Calculated properties

Q: What does r2SCAN+rVV10 give for Bi2Se5Sr2 (space group P-3m1)?
A: The G is 23 GPa and the Young's modulus E is 58 GPa.

Task: estimate the DFT (r2SCAN) result for Lu2Ru (space group I4/mcm).
Answer: magnetization M 0.00 μB/atom

Q: What does hybrid DFT (HSE06) give for BaLa2O7Y2 (space group P4_2/mnm)?
A: The computed lowest direct bandgap is 5.22 eV, the crystal density is 5.96 g/cm3 and the decomposition energy ΔEd (compound minus competing phases) is 29 meV atom⁻¹.

Q: What does DFT (r2SCAN) give for C5MoTi4 (space group R-3m)?
A: The ΔHf is -0.80 eV atom⁻¹.

Task: estimate the AFQMC on the volume (with the RPA's size correction) result for Ba2O5Se (space group Fmm2).
Answer: volume from auxiliary-field quantum Monte Carlo 17.13 Å3/atom, auxiliary-field quantum Monte Carlo correction to the volume -2.2 % and bulk modulus K calculated with AFQMC 45.1 GPa

Q: What does DFT (r2SCAN) give for Al2La3O7 (space group I4/mmm)?
A: The G is 107.3 GPa and the Young's modulus E is 271 GPa.

Task: estimate the G0W0 from r2SCAN, before the exciton result for MgSn2O5 (space group Cmcm).
Answer: computed G0W0 band gap without excitonic effects 4.39 eV

Task: estimate the DFT (r2SCAN) result for N2SiTi4 (space group Cmcm).
Answer: G 118 GPa and Young's modulus E 298 GPa

Q: What does AFQMC on cohesion (against r2SCAN+rVV10) give for sulphur (space group R-3)?
A: The AFQMC correction to E_coh is -0.05 eV atom⁻¹.

Q: What does r2SCAN+U give for ilmenite-type MgMnO3?
A: The G is 103 GPa and the Young's modulus E is 260 GPa.

Task: estimate the DFT (r2SCAN) result for Ga2GeTe(101) (space group I-42d) (remark: may be polar).
Answer: surface formation energy 0.70 J/m²

Q: What does DFT (r2SCAN) give for Ga5Pr (space group I4/mmm) (spin-restricted)?
A: The mean atomic volume is 20.0 Å3/atom.